Calculated properties

crystal, system, method, remark, F 1s XPS binding energy referred to the vacuum level of the surface before adsorption and calibrated to a single measured peak [eV]
bare anatase-phase TiO2 (101) substrate, "F atom (bonded to Ti of the surface) of reacted MoF6 (split into F5Mo (on O and Ti) and F (on Ti)), surface concentration Γ = 0.86 nm⁻²", HSE06 ΔSCF on r2SCAN+rVV10 geometries, "its lab check passed, but had no case like this; other products may be lower", 689.48